Calculated properties

## rubidium hexaiodopalladate(IV) (space group I4/m), (101) face, d_slab = 12.7 Å
mTASK results
electron affinity χ: 4.82 eV

## CaInBr<sub>3</sub>, slab model of the (010) surface, with a thickness of about 14 Å
DFT (LDA) results
electron affinity χ: 3.23 eV